DFT results

Crystal  Case  Method  Remark  Coverage-induced change in adsorption energy from the clean surface (positive if weaker) [eV]
N2H4 on Ru(0001) with 1.9 preadsorbed MeCp ligands per nm²  1.59 nm² of surface per periodic cell  r2SCAN+rVV10//rev-vdW-DF2  the same calculation in rev-vdW-DF2 missed its lab check on clean surfaces; the clean surface's cell may differ in width  0.67
atomic N adsorbed on Rh(111) precovered with 1.9 (EtCp) per nm²  1.57 nm² cell  optB88-vdW//rev-vdW-DF2  the same calculation in rev-vdW-DF2 missed its lab check on clean surfaces; the clean surface's cell may differ in width  0.04
MoCl4 on Mo(321) with 10.8 preadsorbed O atoms per nm²  1.11 nm² of surface per periodic cell  rev-vdW-DF2  this method missed its lab check on clean surfaces; the layer rearranges into a higher form than its reference, and a lower one may exist; it may split as it lands; an adsorbed state may be short-lived  2.40